Calculated properties

| compound | case | functional | remark | energy barrier for the surface reaction from the adsorbed initial state [eV] | E$_{TS}$ − E(separately adsorbed products) [eV] | E$_{a}$,app (from the gas-phase reactant) [eV] |
|---|---|---|---|---|---|---|
| N$_{2}$O* → N$_{2}$* + O* on Ru(0001) with 1.3 2,4-dimethylpentadienyl ligands per nm² preadsorbed | 1.59 nm² cell, dmpd: 2,4-dimethylpentadienyl | optB88-vdW//rev-vdW-DF2 | the same calculation in rev-vdW-DF2 missed its lab check on clean surfaces' barriers | 0.10 | 2.67 | -1.43 |